Computed values

Al8C3N4 (R-3m) was studied in r2SCAN+rVV10, where its plasma frequency anisotropy (ωp,max − ωp,min) equals 2.40 eV.
Within r2SCAN+rVV10, Ca2Os2I (P63/mmc) is found to have a plasma frequency anisotropy (ωp,max − ωp,min) of 2.59 eV.
NdTmSbTe3 (Pmm2) was studied in r2SCAN+rVV10, where its plasma frequency anisotropy (ωp,max − ωp,min) equals 5.46 eV.
NaCu4P2 (R-3m) was studied in r2SCAN+rVV10, where its plasma frequency anisotropy (ωp,max − ωp,min) equals 4.95 eV.
Within r2SCAN+rVV10, Ti7C4O4 (P3m1) is found to have a plasma frequency anisotropy (ωp,max − ωp,min) of 4.09 eV.
Within r2SCAN+rVV10, Sr2NbO4 (I4/mmm) is found to have a plasma frequency anisotropy (ωp,max − ωp,min) of 3.37 eV.
Within r2SCAN+rVV10, Ca6Tl5F2 (I4/mmm) is found to have a plasma frequency anisotropy (ωp,max − ωp,min) of 5.93 eV.
Hf2In3CCl2 (P-3m1) was studied in r2SCAN+rVV10, where its plasma frequency anisotropy (ωp,max − ωp,min) equals 5.73 eV.
RhAu3Cd4 (P4/mmm) was studied in derived from a sum over the Fermi surface (r2SCAN on LDA's structure, without spin-orbit coupling), where its plasma frequency anisotropy (ωp,max − ωp,min) equals 2.09 eV.
Li6Al5H5 (R-3m) was studied in r2SCAN+rVV10, where its plasma frequency anisotropy (ωp,max − ωp,min) equals 5.80 eV.